NaTiNBr [R3m] (+2% biaxial strain in the (11-20) plane, other dimensions held) was studied in PBE, where its average electron speed at the Fermi level equals 1.810 10⁵ m/s and its largest on-site spin moment equals 1.046 μ_B.
PtCdSeTe [P4/mmm] (on the lattice of PtGeSeTe) was studied in r2SCAN (remark: doubtful), where its average electron speed at the Fermi level equals 10.09 10⁵ m/s.
Within PBEsol, rhombohedral TaZrSi2 [R-3m] ((0001) plane strained biaxially by +2%) (remark: doubtful) is found to have an average electron speed at the Fermi level of 5.408 10⁵ m/s.
Within LDA, hexagonal zirconium mononitride [P63/mmc] ((11-20) plane strained biaxially by -1%) (remark: doubtful) is found to have an average electron speed at the Fermi level of 4.930 10⁵ m/s.
Within PBE+SOC, cubic elemental selenium [Pm-3m] (+3.6% equibiaxial strain in (001), other strain components zero) (remark: doubtful) is found to have an average electron speed at the Fermi level of 13.17 10⁵ m/s and a strain energy Es of 28.51 meV atom⁻¹.
Within LAK, trigonal InCu2 [P-3m1] (remark: doubtful) is found to have an average electron speed at the Fermi level of 10.32 10⁵ m/s.
PbSiPAs [R3m] (at 8 GPa) was studied in LDA, where its average electron speed at the Fermi level equals 10.80 10⁵ m/s.
rhombohedral IrCo3 [R-3m] was studied in PBEsol, where its average electron speed at the Fermi level equals 2.839 10⁵ m/s, its DOS spin polarization near EF equals -27.96 %, its largest on-site spin moment equals 1.709 μ_B, its directionally averaged bare plasma frequency equals 6.472 eV, its Drude plasma frequency for light polarized in the basal plane equals 6.704 eV and its free-carrier plasma energy in the c direction equals 5.982 eV.
Within revPBE, TaNbP2 [P-6m2] (+0.75% biaxial strain in the (0001) plane) is found to have an average electron speed at the Fermi level of 3.766 10⁵ m/s.
Within LDA, cubic NiAg3 [Pm-3m] is found to have an average electron speed at the Fermi level of 4.510 10⁵ m/s.
cubic Mg3P [Pm-3m] was studied in PBEsol (remark: doubtful), where its average electron speed at the Fermi level equals 8.708 10⁵ m/s.
L12-ordered Au3Cu (+2% [001] uniaxial strain, lateral dimensions fixed) was studied in WC, where its average electron speed at the Fermi level equals 8.307 10⁵ m/s.